Task: estimate the PBE+D3(BJ) result for ordered W0.75Mo0.25S0.75Se1.25 (P3m1) (-2% [11-20] uniaxial strain).
Answer: volume per atom 18.6 A^3/atom

Q: What does r2SCAN meta-GGA give for In2 Si2 Sr1 (I4/mmm)?
A: The volume per atom is 24.5 A^3/atom.

Q: What does revPBE give for Li2 O6 Pb1 W1 (P4/m)?
A: The volume per atom is 12.7 A^3/atom.

Q: What does vdW-DF-cx give for Ge1 O6 Si2 (C222) (+1.6% [001] uniaxial strain)?
A: The volume per atom is 14.7 A^3/atom.